{"compound": "AlH(CH3)2 on Al-terminated Al3Ti(110) with 15.0 F atoms per nm² preadsorbed", "system": "slab cell with a surface area of 1.4 nm²", "method": "rev-vdW-DF2", "remark": "the surface itself rearranges; an adsorbed state may be short-lived; the layer has a lower arrangement that the search missed; may include a further rebuilding of the surface", "net Bader charge on the adsorbate [e]": 0.11, "work function change on adsorption [eV]": -0.04, "highest harmonic wavenumber of the adsorbate [cm-1]": 3037}
{"compound": "GaMe3 adsorbed on bare Ni(100)", "system": "coverage 1.04 per nm², intact", "method": "r²SCAN+rVV10", "remark": "at best metastable, as a reacted form is lower in r2SCAN+rVV10", "net Bader charge on the adsorbate [e]": -0.15, "work function change on adsorption [eV]": -0.57, "magnitude of the adsorbate's Hirshfeld spin moment [μB]": 0.05}
{"compound": "NiCl on Al/Ni-terminated NiAl(110) with 5.3 preadsorbed C2H5 per nm²", "system": "slab cell with a surface area of 0.94 nm²", "method": "rev-vdW-DF2", "remark": "an adsorbed state may be short-lived; the layer has a lower arrangement that the search missed", "net Bader charge on the adsorbate [e]": -0.72, "work function change on adsorption [eV]": -0.09, "highest harmonic wavenumber of the adsorbate [cm-1]": 289}
{"compound": "CH2CHCH adsorbed on Al/Cu-terminated θ-CuAl2(101)", "method": "rev-vdW-DF2", "net Bader charge on the adsorbate [e]": -1.36, "work function change on adsorption (one adsorbate per 1.41 nm²) [eV]": -0.15, "highest harmonic wavenumber of the adsorbate [cm-1]": 3009}
{"compound": "Co(CO)4(ads) on (Co,Si)-terminated CoSi(100) with H preadsorbed at 12.8 nm⁻²", "system": "slab cell with a surface area of 1.17 nm²", "method": "rev-vdW-DF2", "remark": "the layer rearranges into a higher form than its reference, and a lower one may exist; it may split as it lands", "net Bader charge on the adsorbate [e]": -0.86, "work function change on adsorption [eV]": 0.26, "highest harmonic wavenumber of the adsorbate [cm-1]": 2046}
{"compound": "Si3H8 adsorbed on Si-terminated C54-TiSi2(111) precovered with 15.4 F per nm²", "system": "1.36 nm² cell", "method": "rev-vdW-DF2", "remark": "the surface itself rearranges; the layer rearranges into a lower form than its reference; an adsorbed state may be short-lived; it may split as it lands; the layer has a lower arrangement that the search missed; may include a further rebuilding of the surface", "net Bader charge on the adsorbate [e]": 0.04, "work function change on adsorption [eV]": 0.00, "highest harmonic wavenumber of the adsorbate [cm-1]": 2169}
{"compound": "Al(CH3)3_ad on the molybdenum (110) facet already bearing Cp ligands at a surface density of 2.3 nm⁻²", "system": "slab cell with a surface area of 1.75 nm²", "method": "rev-vdW-DF2", "remark": "an adsorbed state may be short-lived; it may split as it lands", "net Bader charge on the adsorbate [e]": -0.31, "work function change on adsorption [eV]": 0.25, "highest harmonic wavenumber of the adsorbate [cm-1]": 3008}
{"compound": "atomic F adsorbed on Ir(211) precovered with 12.8 F per nm²", "system": "1.09 nm² cell", "method": "rev-vdW-DF2", "net Bader charge on the adsorbate [e]": -0.46, "work function change on adsorption [eV]": 0.70, "highest harmonic wavenumber of the adsorbate [cm-1]": 561}
{"compound": "SiHMe3 adsorbed on GaN(0001), with NH2 on three in four of the top Ga atoms and NH3 on the rest", "system": "non-dissociative adsorption, θ = 0.95 nm⁻²", "method": "r²SCAN+rVV10", "remark": "the slab has an unscreened polarization field", "net Bader charge on the adsorbate [e]": 0.00, "vacuum level shift on adsorption [eV]": -0.23}
{"compound": "W(CO)6 adsorbed on the clean AlN(10-10) surface", "system": "non-dissociative adsorption, θ = 1.08 nm⁻²", "method": "r²SCAN+rVV10", "remark": "at best metastable, as a reacted form is lower in r2SCAN+rVV10; a bond of the surface opens", "net Bader charge on the adsorbate [e]": -1.31, "vacuum level shift on adsorption [eV]": 1.16}
{"compound": "adsorbed CH2CH2OH on Ru(0001) bearing 2.9 preadsorbed trimethylenemethane (tmm) units per nm²", "system": "1.02 nm² cell, tmm: trimethylenemethane", "method": "rev-vdW-DF2", "net Bader charge on the adsorbate [e]": -0.29, "work function change on adsorption [eV]": -0.27, "highest harmonic wavenumber of the adsorbate [cm-1]": 3462}
{"compound": "Ni(CO)4 on nickel-terminated δ-Ni2Si(100) (axes b < a < c) with a pre-existing CH3 coverage of 5.7 per nm²", "system": "slab cell with a surface area of 1.05 nm²", "method": "rev-vdW-DF2", "remark": "the layer rearranges into a higher form than its reference, and a lower one may exist; it may split as it lands", "net Bader charge on the adsorbate [e]": -0.53, "work function change on adsorption [eV]": 1.07, "highest harmonic wavenumber of the adsorbate [cm-1]": 2025}
{"compound": "atomic N adsorbed on diamond(111), with one H on each top C atom", "system": "surface concentration 1.14E14 cm-2", "method": "r²SCAN+rVV10", "remark": "at best metastable, as a reacted form is lower in r2SCAN+rVV10", "net Bader charge on the adsorbate [e]": -0.03, "vacuum level shift on adsorption [eV]": 0.09, "magnitude of the adsorbate's Hirshfeld spin moment [μB]": 2.90}
{"compound": "W(NtBu)2(NMe2)2 adsorbed on bare hexagonal La2O3(0001)", "system": "non-dissociative adsorption, θ = 0.62 nm⁻²", "method": "r²SCAN+rVV10", "net Bader charge on the adsorbate [e]": -0.12, "vacuum level shift on adsorption [eV]": -0.31}
{"compound": "(CH3)3CNH2 adsorbed on Al-terminated Al3Ta(110) precovered with 17.2 Al per nm²", "system": "1.4 nm² cell", "method": "rev-vdW-DF2", "net Bader charge on the adsorbate [e]": -0.09, "work function change on adsorption [eV]": -0.89, "highest harmonic wavenumber of the adsorbate [cm-1]": 3304}
{"compound": "WF6 on the bare Ge(111) (2×2) adatom–rest-atom surface", "system": "non-dissociative adsorption, θ = 0.60 nm⁻²", "method": "r²SCAN+rVV10", "net Bader charge on the adsorbate [e]": -0.67, "vacuum level shift on adsorption [eV]": 0.81}
{"compound": "pyridine adsorbed on bare tetragonal SrTiO3(001), TiO2-ended", "system": "non-dissociative adsorption, θ = 0.83 nm⁻²", "method": "r²SCAN+rVV10", "remark": "the real surface's reconstruction is left out", "net Bader charge on the adsorbate [e]": 0.08, "vacuum level shift on adsorption [eV]": -1.15}
{"compound": "SiH3SiH2 adsorbed on Si-terminated CoSi2(111) with 3.4 EtCp groups per nm² adsorbed beforehand", "system": "slab cell with a surface area of 1.49 nm²", "method": "rev-vdW-DF2", "remark": "the layer has a lower arrangement that the search missed", "net Bader charge on the adsorbate [e]": -0.30, "work function change on adsorption [eV]": 0.13, "highest harmonic wavenumber of the adsorbate [cm-1]": 2150}
{"compound": "CH3O adsorbed on Rh(111) precovered with 11.9 O per nm²", "system": "1.01 nm² cell", "method": "rev-vdW-DF2", "net Bader charge on the adsorbate [e]": -0.27, "work function change on adsorption [eV]": -0.71, "highest harmonic wavenumber of the adsorbate [cm-1]": 3021}
{"compound": "CH4 adsorbed on Si-terminated MnP-type RhSi(011) (axes b < a < c) precovered with 8.8 CH3 per nm²", "system": "slab cell with a surface area of 1.58 nm²", "method": "rev-vdW-DF2", "remark": "the layer rearranges into a lower form than its reference; the search may have missed a lower arrangement of the layer", "net Bader charge on the adsorbate [e]": 0.00, "work function change on adsorption [eV]": -0.01, "highest harmonic wavenumber of the adsorbate [cm-1]": 3058}
{"compound": "Ni(CO)4 adsorbed on Ni/Si-terminated NiSi(111) precovered with 5.2 Cl per nm²", "system": "1.16 nm² cell", "method": "rev-vdW-DF2", "remark": "an adsorbed state may be short-lived", "net Bader charge on the adsorbate [e]": -0.02, "work function change on adsorption [eV]": -0.01, "highest harmonic wavenumber of the adsorbate [cm-1]": 2099}
{"compound": "SiMe3Cl adsorbed on zinc-blende ZnS(110), with one H2S for each top Zn, a third of them split into SH and H", "system": "non-dissociative adsorption, θ = 0.82 nm⁻²", "method": "r²SCAN+rVV10", "net Bader charge on the adsorbate [e]": 0.00, "vacuum level shift on adsorption [eV]": -0.51}
{"compound": "O2 on α-Al2O3(0001) after chlorination, with terminal Cl at 5.1/nm² and bridging OH at 5.1/nm²", "system": "non-dissociative adsorption, θ = 0.73 nm⁻²", "method": "r²SCAN+rVV10", "net Bader charge on the adsorbate [e]": -0.01, "vacuum level shift on adsorption [eV]": 0.00, "magnitude of the adsorbate's Hirshfeld spin moment [μB]": 2.00}
{"compound": "SiH3CH3 adsorbate on tetragonal WSi2(112) (Si termination) precovered with CO at 9.6 nm⁻²", "system": "slab cell with a surface area of 1.24 nm²", "method": "rev-vdW-DF2", "remark": "the surface itself rearranges; the layer rearranges into a lower form than its reference; the layer has a lower arrangement that the search missed; the search may have missed a lower arrangement of the layer; may include a further rebuilding of the surface; the layer is metastable", "net Bader charge on the adsorbate [e]": 0.09, "work function change on adsorption [eV]": -0.40, "highest harmonic wavenumber of the adsorbate [cm-1]": 3055}